DFT results

crystal & theory & remark & adatom binding energy at the foot of the step, relative to the free atom (negative if bound) [eV] \\
\hline
single Mn adatom at a type-A step edge (square microfacet) of Al(111) & r2SCAN+rVV10 & this method missed its lab check on metal adatoms; the adatom is metastable, as it's lower once it enters or rearranges the surface & -3.102 \\
a single Sn adatom at a close-packed step of Cu(100) & r2SCAN+rVV10 & this method missed its lab check on metal adatoms & -4.424 \\